intermetallic CrFeNi2 in P4/mmm / r2SCAN meta-GGA / nearest-neighbour Cr–Ni distance: 2.52 angstrom / nearest-neighbour Fe–Ni distance: 2.52 angstrom
intermetallic U3Bi4 in I-43d / r2SCAN+rVV10 / nearest-neighbour U–Bi distance: 3.23 angstrom